Simulation summary

| formula | case | functional | remark | reaction energy per molecule (from the uncoated surface and the gas, negative if favourable) [eV] | reaction energy per area (from the uncoated surface and the gas, negative if favourable) [eV/nm²] |
|---|---|---|---|---|---|
| uncoated wurtzite-phase ZnO (10-10) | ordered monolayer of the phosphonic acid C2H7O3P (R-PO(OH)2 → RPO3H* + H*, R = ethyl, H* on a surface anion), packing density 3.98 molecules/nm², 2 per supercell | rev-vdW-DF2 | not checked against measurements; a proton has passed between the heads, so the equation gives their average form | -3.02 | -12.0 |